First-principles data

compound	system	functional	remark	core-level Ru 3d5/2 binding-energy shift (relative to the substrate's own line) [eV]
bare RuAl (110) substrate	Ru atom (bonded to 6 C, and to Al of the surface) of intact adsorbed (benzene)(1,3-cyclohexadiene)ruthenium, coverage 1.00 per nm²	PBEsol ΔSCF on r²SCAN+rVV10 geometries	its lab check passed, but had no case like this; partly dissociated, with a bond stretched by over 18%; at best metastable, as a reacted form is lower; less sure for a transition metal in a compound	1.33